We ran RPBE//r2SCAN+rVV10 on the etch step (*N)3Si(OH) + H2O(g) + H2O(g) → (*N)2Si(OH)2 + *NH + H2O(g) (H2O breaking the Si-N back bond, with a second H2O as the proton's relay) on Si3N4 (amorphous, surface NH2: 4.3 nm⁻², surface NH: 4.3 nm⁻²) (cleavage of the 1.78 Å bond of the Si initially coordinated by O at 1.65 Å and N at 1.73, 1.78 and 1.79 Å, cell area 1.16 nm²) (remark: not checked against measurements; a better way to the gas may need less; its edge-sharing tetrahedra may be unusually reactive; one patch of a glass that a learned potential made; one site of one small amorphous model; the surface is metastable, as it has a lower form) and found that its E_des of the gaseous product is 0.20 eV.

When the reaction O-AlEt2* + H2O2 → O-AlEt(OOH)* + C2H6 (co-reactant's ligand exchange; following O-H* + AlEt3 → O-AlEt2* + C2H6; the grafted Al is bonded to one O and one OH of the surface) on α-cristobalite SiO2(101) surface with 4.9 single silanol groups/nm² (1.63 nm² supercell) is calculated with HSE06-D3(BJ)//r2SCAN+rVV10 with a ωB97M-V cluster correction (remark: not checked against measurements; includes a rearrangement after desorption), the ΔE_des (gaseous product) is -0.07 eV.